Calculated properties

compound & space group & theory & ΔHf [eV per atom] \\
\hline
NiSb7Zr3 & Pnma, orthorhombic & r2SCAN meta-GGA & -0.56 \\
B8Ni7Pd2 & C2/m, monoclinic & r2SCAN meta-GGA & -0.21 \\
As2Ru2Tl & I4/mmm, tetragonal & r2SCAN meta-GGA & -0.16 \\
Ge2MnO9Sr3 & P-3m1, trigonal & r2SCAN meta-GGA & -2.49 \\
Ag2HgSSnTe3 & Cm, monoclinic & r²SCAN+rVV10 & -0.17 \\
AsGe & R3m, rhombohedral & rev-vdW-DF2 & -0.01 \\
F2Mg3O4Si & P-1, triclinic & HSE06 hybrid DFT & -3.09 \\
Ca16Hf15TeO48 & P-1 & DFT (PBEsol) & -3.33 \\
Ba5O14Ta4 & Amm2, orthorhombic & r2SCAN meta-GGA & -3.17 \\
BiIn3Te2 & I4/mmm, tetragonal & r²SCAN+rVV10 & -0.28 \\
AlPSe4SiZn2 & I-4, tetragonal & r2SCAN meta-GGA & -0.73 \\
KIr2O4 & R-3m & r2SCAN meta-GGA & -1.02 \\
LuPd7 & Fm-3m, cubic & r2SCAN meta-GGA & -0.46 \\
S6SbSc3 & C2/m, monoclinic & r2SCAN meta-GGA & -1.68 \\
In2O4Si & Fd-3m, cubic & r2SCAN meta-GGA & -1.84 \\
Co8Ga7Sc17 & Fm-3m, cubic & r2SCAN meta-GGA & -0.41 \\